Computed values

| Formula | Space group | Method | Calculated energy gap [eV] |
|---|---|---|---|
| iron trihydride (FeH3) | Pm-3m | WC | 0.00 |